DFT results

Ge3S2Te4 (space group P3m1), at 3 GPa | PBEsol | computed band gap 0.00 eV
NbVN (space group P4/nmm) | AM05 | density of states within about 0.2 eV of the Fermi level 0.442 states/eV per atom
ZnPbTeO6 (space group P312) | PET-OMat-S (machine-learned potential) | volume 12.6 Å³/atom
BaMg2La (space group Fm-3m) | LDA | formation energy -0.01 eV/atom
Ti2MoRh (space group Fm-3m) | vdW-DF-cx | density of states within about 0.4 eV of the Fermi level 0.818 states/eV per atom
Pt2Fe5Pd (space group Imm2) | SevenNet-0 (machine-learned potential) | lowest optical phonon at the zone centre (negative if imaginary) 56.02 cm⁻¹
MgPbHg2Te4 (space group I-42m) | PET-MAD-S 1.6+D3(BJ) (machine-learned potential) | lowest optical phonon at the zone centre (negative if imaginary) 21.41 cm⁻¹
Pb4SSe2Te (space group P4/mmm) | MACE-MPA-0 (machine-learned potential) | lowest optical phonon at the zone centre (negative if imaginary) -65.87 cm⁻¹
Pb6S2SeTe3 (space group C2/m), -0.75% (001) biaxial strain | r2SCAN | volume 30.8 Å³/atom
PbSi5Ge6 (space group P3m1) | r2SCAN | density of states within about 0.4 eV of the Fermi level 0.137 states/eV per atom
GaAl3P4 (space group Pmm2), -0.75% (100) biaxial strain | HSE06 | computed band gap 2.21 eV
zincblende mercury(II) sulfide | PBEsol | formation energy -0.18 eV/atom [measured: formation enthalpy -53.6 kJ/mol, or -0.278 eV/atom (metacinnabar, 298.15 K)]